Calculated properties

formula; symmetry; method; colour parameter L*; CIELAB a* (+ red, − green); b* value; CIELAB chroma C*
Au1 Te3 Y4; #65; r²SCAN+rVV10; 61; 3; 3; 4
La2PdPtAu; P21/m; r²SCAN; 74; -1; 1; 2
Y2Ni2Si; C2/c; r²SCAN; 76; 4; 1; 4
Ir3 La2 Rh1 Si4; #115; r²SCAN; 72; 1; 1; 2
Al9 Mg5; #166; r²SCAN; 93; 0.00; -1; 1
Al1 Cu3 Zn2; #65; r²SCAN; 76; -3; -8; 9
Ga4 La3 Ni7; #12; r²SCAN; 79; 0.00; 2; 2
C1 Sc5 Se4; #139; r²SCAN; 55; -4; -1; 4
B2 Lu1 Rh3; #191; r²SCAN; 78; 0.00; 6; 6
Ag2 Al1 In1; #25; r²SCAN; 90; 1; 3; 3
Ge3 Ni1 Sc1; #65; r²SCAN; 80; 0.00; 4; 4
NiAgBi2; P-3m1; r²SCAN; 82; 2; -1; 2
N4 Ta1 Ti2 Zr1; #10; r²SCAN; 93; -2; 16; 17
Cu3 Pd1 Sn4 Sr2; #115; r²SCAN; 79; 9; 18; 20
Fe3 Mo1 Ti4; #123; r²SCAN; 82; 2; 2; 2
Ca1 Nb1 Rh2; #123; r²SCAN; 77; -5; -1; 5